DFT results

## α-Al₂O₃ (#167), Si at the Al position neighboring Si at the Al position, charge +1, spin 1/2, about C1 symmetry, nucleus: O with 3 Al at 1.81 to 1.91 Å, 2.29 Å from the atom with the most spin
DD-PBE0 on HSE06 geometries results
remark: this charge is never the stable one
isotropic ¹⁷O hyperfine coupling a: -106 MHz
axial ¹⁷O hyperfine coupling b (A∥ = a + 2b): -13.3 MHz
quadrupole coupling eQVzz/h of ¹⁷O: 2.40 MHz
net spin on the atom (in its Voronoi cell): 0.093 electrons

## monoclinic ZrO2 (P21/c), C on O's site next to Mg on Zr's site, charge +1, spin 1/2, on the O site with 3 Zr at a mean 2.09 Å, about C1 symmetry, nucleus: O with 1 C at 1.36 Å and 2 Zr at 2.11 to 2.43 Å, 1.36 Å from the atom with the most spin
HSE results
remark: this charge is never the stable one
isotropic ¹⁷O hyperfine coupling a: -23.1 MHz
axial ¹⁷O hyperfine coupling b (A∥ = a + 2b): -18.2 MHz
quadrupole coupling eQVzz/h of ¹⁷O: -7.53 MHz
field-gradient asymmetry η: 0.69
net spin on the atom (in its Voronoi cell): 0.104 electrons
net s spin on the atom (in its PAW sphere): 0.003 electrons

## monoclinic HfO2 (P21/c), interstitial Rh, charge +2, spin 1/2, about Ci symmetry, nucleus: O with 1 Rh at 2.01 Å and 3 Hf at 2.16 to 2.19 Å, 2.01 Å from the atom with the most spin, mean of 2 alike
PBEsol on HSE06 geometries results
isotropic ¹⁷O hyperfine coupling a: -1.91 MHz
axial ¹⁷O hyperfine coupling b (A∥ = a + 2b): -1.36 MHz
quadrupole coupling eQVzz/h of ¹⁷O: -4.76 MHz
net spin on the atom (in its Voronoi cell): 0.005 electrons